SOGGA run on spinel GeCu2O4, Ir_{Cu} center, 1 out of 8 (remark: doubtful: the moment doesn't fit the electron count, so bands are partly filled on this k-mesh) finished: calculated widest gap in the density of states around EF = 0.578 eV, calculated HOMO-LUMO gap = 0.000 eV